Compound; Symmetry; Case; Method; Remark; dE_m/dε for in-plane biaxial strain, (001) plane (ε > 0 in tension, min. over orientations) [meV/%]; dE_m/dε for in-plane biaxial strain, (001) plane (ε > 0 in tension, max. over orientations) [meV/%]; Lower limit over orientations of the slope of hopping barrier versus tensile strain, uniaxial loading along [110] [meV/%]; Highest change in migration barrier per unit tensile strain over all orientations, uniaxial stress along [110] [meV/%]
cubic Y2O3; Ia-3; Ta migration by the interstitial mechanism, path: the lowest for long-range travel, charge +2; r2SCAN meta-GGA; "a change of spin could lower the barrier; the supercell may bias an open shell's anisotropy; not checked against measurements"; -200; 134; -182; 94